First-principles data

Compound	System	Functional	Remark	Result
gaseous MoMeF5	name: pentafluoro(methyl)molybdenum	G0W0@ωB97X-D3(BJ)//ωB97X-D3(BJ)	not checked against measurements	electron binding energy of occupied level 1, numbered downward from the highest with degenerate levels taken together 12.0 eV; electron binding energy of occupied level 2, numbered downward from the highest with degenerate levels taken together 14.3 eV; electron binding energy of occupied level 3, numbered downward from the highest with degenerate levels taken together 14.4 eV; electron binding energy of occupied level 4, numbered downward from the highest with degenerate levels taken together 14.7 eV; electron binding energy of occupied level 5, numbered downward from the highest with degenerate levels taken together 15.2 eV; electron binding energy of occupied level 6, numbered downward from the highest with degenerate levels taken together 15.6 eV
gaseous IrBr(CO)3	name: bromotricarbonyliridium	G0W0@ωB97X-D3(BJ)//ωB97X-D3(BJ)	not checked against measurements	electron binding energy of occupied level 1, numbered downward from the highest with degenerate levels taken together 9.0 eV; electron binding energy of occupied level 2, numbered downward from the highest with degenerate levels taken together 9.2 eV; electron binding energy of occupied level 3, numbered downward from the highest with degenerate levels taken together 9.6 eV; electron binding energy of occupied level 4, numbered downward from the highest with degenerate levels taken together 10.3 eV; electron binding energy of occupied level 5, numbered downward from the highest with degenerate levels taken together 10.9 eV; electron binding energy of occupied level 6, numbered downward from the highest with degenerate levels taken together 11.3 eV
gaseous SiH2(NH2)2	name: diaminosilane	G0W0@ωB97X-D3(BJ)//ωB97X-D3(BJ)	-	electron binding energy of occupied level 1, numbered downward from the highest with degenerate levels taken together 9.9 eV; electron binding energy of occupied level 2, numbered downward from the highest with degenerate levels taken together 10.2 eV; electron binding energy of occupied level 3, numbered downward from the highest with degenerate levels taken together 12.4 eV; electron binding energy of occupied level 4, numbered downward from the highest with degenerate levels taken together 13.6 eV; electron binding energy of occupied level 5, numbered downward from the highest with degenerate levels taken together 14.4 eV; electron binding energy of occupied level 6, numbered downward from the highest with degenerate levels taken together 16.9 eV
gaseous Mg(NHMe)(NEtMe)	name: (ethylmethylamido)(methylamido)magnesium	G0W0@ωB97X-D3(BJ)//ωB97X-D3(BJ)	-	electron binding energy of occupied level 1, numbered downward from the highest with degenerate levels taken together 7.6 eV
gaseous ScS	name: scandium monosulfide	G0W0@ωB97X-D3(BJ)//ωB97X-D3(BJ)	not checked against measurements	electron binding energy of occupied level 1, numbered downward from the highest with degenerate levels taken together 6.8 eV; electron binding energy of occupied level 2, numbered downward from the highest with degenerate levels taken together 8.8 eV; electron binding energy of occupied level 3, numbered downward from the highest with degenerate levels taken together 9.2 eV; electron binding energy of occupied level 4, numbered downward from the highest with degenerate levels taken together 9.2 eV; electron binding energy of occupied level 5, numbered downward from the highest with degenerate levels taken together 18.6 eV; electron binding energy of occupied level 6, numbered downward from the highest with degenerate levels taken together 38.4 eV
gaseous Mn(CO)4	name: tetracarbonylmanganese	G0W0@ωB97X-D3(BJ)//ωB97X-D3(BJ)	not checked against measurements; a ground state's spin is unsure	electron binding energy of occupied level 1, numbered downward from the highest with degenerate levels taken together 7.1 eV; electron binding energy of occupied level 2, numbered downward from the highest with degenerate levels taken together 7.7 eV; electron binding energy of occupied level 3, numbered downward from the highest with degenerate levels taken together 8.1 eV; electron binding energy of occupied level 4, numbered downward from the highest with degenerate levels taken together 8.7 eV; electron binding energy of occupied level 5, numbered downward from the highest with degenerate levels taken together 14.2 eV; electron binding energy of occupied level 6, numbered downward from the highest with degenerate levels taken together 14.6 eV
gaseous CHF2CHF2	name: 1,1,2,2-tetrafluoroethane	G0W0@ωB97X-D3(BJ)//ωB97X-D3(BJ)	-	electron binding energy of occupied level 1, numbered downward from the highest with degenerate levels taken together 13.2 eV; electron binding energy of occupied level 2, numbered downward from the highest with degenerate levels taken together 15.1 eV; electron binding energy of occupied level 3, numbered downward from the highest with degenerate levels taken together 15.4 eV; electron binding energy of occupied level 4, numbered downward from the highest with degenerate levels taken together 15.8 eV; electron binding energy of occupied level 5, numbered downward from the highest with degenerate levels taken together 15.9 eV; electron binding energy of occupied level 6, numbered downward from the highest with degenerate levels taken together 16.4 eV
gaseous [InI3]2	name: indium triiodide dimer	G0W0@ωB97X-D3(BJ)//ωB97X-D3(BJ)	-	electron binding energy of occupied level 1, numbered downward from the highest with degenerate levels taken together 9.5 eV
gaseous TaCl4(NHtBu)	name: (tert-butylamido)tetrachlorotantalum	G0W0@ωB97X-D3(BJ)//ωB97X-D3(BJ)	not checked against measurements	electron binding energy of occupied level 1, numbered downward from the highest with degenerate levels taken together 10.2 eV; electron binding energy of occupied level 2, numbered downward from the highest with degenerate levels taken together 10.7 eV; electron binding energy of occupied level 3, numbered downward from the highest with degenerate levels taken together 11.3 eV; electron binding energy of occupied level 4, numbered downward from the highest with degenerate levels taken together 11.9 eV; electron binding energy of occupied level 5, numbered downward from the highest with degenerate levels taken together 12.3 eV; electron binding energy of occupied level 6, numbered downward from the highest with degenerate levels taken together 12.5 eV
gaseous CoF2(OH)	name: difluoro(hydroxo)cobalt	G0W0@ωB97X-D3(BJ)//ωB97X-D3(BJ)	not checked against measurements	electron binding energy of occupied level 1, numbered downward from the highest with degenerate levels taken together 12.6 eV; electron binding energy of occupied level 2, numbered downward from the highest with degenerate levels taken together 12.9 eV; electron binding energy of occupied level 3, numbered downward from the highest with degenerate levels taken together 12.9 eV; electron binding energy of occupied level 4, numbered downward from the highest with degenerate levels taken together 13.1 eV; electron binding energy of occupied level 5, numbered downward from the highest with degenerate levels taken together 13.3 eV; electron binding energy of occupied level 6, numbered downward from the highest with degenerate levels taken together 13.6 eV
gaseous CoMe(CO)	name: carbonyl(methyl)cobalt	G0W0@ωB97X-D3(BJ)//ωB97X-D3(BJ)	not checked against measurements	electron binding energy of occupied level 1, numbered downward from the highest with degenerate levels taken together 8.5 eV; electron binding energy of occupied level 2, numbered downward from the highest with degenerate levels taken together 8.6 eV; electron binding energy of occupied level 3, numbered downward from the highest with degenerate levels taken together 8.8 eV; electron binding energy of occupied level 4, numbered downward from the highest with degenerate levels taken together 9.2 eV; electron binding energy of occupied level 5, numbered downward from the highest with degenerate levels taken together 10.0 eV; electron binding energy of occupied level 6, numbered downward from the highest with degenerate levels taken together 10.1 eV
gaseous BHCl	name: chlorohydridoboron	G0W0@ωB97X-D3(BJ)//ωB97X-D3(BJ)	not checked against measurements	electron binding energy of occupied level 1, numbered downward from the highest with degenerate levels taken together 8.9 eV; electron binding energy of occupied level 2, numbered downward from the highest with degenerate levels taken together 12.8 eV; electron binding energy of occupied level 3, numbered downward from the highest with degenerate levels taken together 13.3 eV; electron binding energy of occupied level 4, numbered downward from the highest with degenerate levels taken together 14.6 eV; electron binding energy of occupied level 5, numbered downward from the highest with degenerate levels taken together 15.0 eV; electron binding energy of occupied level 6, numbered downward from the highest with degenerate levels taken together 17.2 eV
gaseous PdMe2	name: dimethylpalladium	G0W0@ωB97X-D3(BJ)//ωB97X-D3(BJ)	not checked against measurements	electron binding energy of occupied level 1, numbered downward from the highest with degenerate levels taken together 8.1 eV; electron binding energy of occupied level 2, numbered downward from the highest with degenerate levels taken together 9.3 eV; electron binding energy of occupied level 3, numbered downward from the highest with degenerate levels taken together 9.6 eV; electron binding energy of occupied level 4, numbered downward from the highest with degenerate levels taken together 10.8 eV; electron binding energy of occupied level 5, numbered downward from the highest with degenerate levels taken together 11.4 eV; electron binding energy of occupied level 6, numbered downward from the highest with degenerate levels taken together 13.6 eV
gaseous InCl(OiPr)	name: chloro(isopropoxo)indium	G0W0@ωB97X-D3(BJ)//ωB97X-D3(BJ)	not checked against measurements	electron binding energy of occupied level 1, numbered downward from the highest with degenerate levels taken together 8.6 eV; electron binding energy of occupied level 2, numbered downward from the highest with degenerate levels taken together 10.1 eV; electron binding energy of occupied level 3, numbered downward from the highest with degenerate levels taken together 10.2 eV; electron binding energy of occupied level 4, numbered downward from the highest with degenerate levels taken together 11.1 eV; electron binding energy of occupied level 5, numbered downward from the highest with degenerate levels taken together 11.2 eV; electron binding energy of occupied level 6, numbered downward from the highest with degenerate levels taken together 11.3 eV
gaseous Al(OMe)2	name: dimethoxoaluminium	G0W0@ωB97X-D3(BJ)//ωB97X-D3(BJ)	not checked against measurements	electron binding energy of occupied level 1, numbered downward from the highest with degenerate levels taken together 8.4 eV; electron binding energy of occupied level 2, numbered downward from the highest with degenerate levels taken together 10.6 eV; electron binding energy of occupied level 3, numbered downward from the highest with degenerate levels taken together 11.1 eV; electron binding energy of occupied level 4, numbered downward from the highest with degenerate levels taken together 11.5 eV; electron binding energy of occupied level 5, numbered downward from the highest with degenerate levels taken together 15.1 eV; electron binding energy of occupied level 6, numbered downward from the highest with degenerate levels taken together 15.3 eV
gaseous Ti(NMe2)3(SMe)	name: tris(dimethylamido)(methanethiolato)titanium	G0W0@ωB97X-D3(BJ)//ωB97X-D3(BJ)	not checked against measurements	electron binding energy of occupied level 1, numbered downward from the highest with degenerate levels taken together 7.9 eV; electron binding energy of occupied level 2, numbered downward from the highest with degenerate levels taken together 8.4 eV; electron binding energy of occupied level 3, numbered downward from the highest with degenerate levels taken together 8.5 eV; electron binding energy of occupied level 4, numbered downward from the highest with degenerate levels taken together 8.7 eV; electron binding energy of occupied level 5, numbered downward from the highest with degenerate levels taken together 9.0 eV; electron binding energy of occupied level 6, numbered downward from the highest with degenerate levels taken together 11.1 eV
gaseous Ta(allyl)Cl4	name: (allyl)tetrachlorotantalum	G0W0@ωB97X-D3(BJ)//ωB97X-D3(BJ)	not checked against measurements	electron binding energy of occupied level 1, numbered downward from the highest with degenerate levels taken together 9.6 eV; electron binding energy of occupied level 2, numbered downward from the highest with degenerate levels taken together 11.2 eV; electron binding energy of occupied level 3, numbered downward from the highest with degenerate levels taken together 11.5 eV; electron binding energy of occupied level 4, numbered downward from the highest with degenerate levels taken together 12.2 eV; electron binding energy of occupied level 5, numbered downward from the highest with degenerate levels taken together 12.2 eV; electron binding energy of occupied level 6, numbered downward from the highest with degenerate levels taken together 12.7 eV